| formula | theory | remark | n-type Schottky barrier height [eV] | p-type Schottky barrier height [eV] |
|---|---|---|---|---|
| film of P6₃/mmc Ru(101̄0) on Fm3̄m GeTe(100) | r²SCAN+rVV10 with HSE06 band edges | this method failed a lab check: a barrier's change between two metals on one substrate | 0.39 | -0.10 |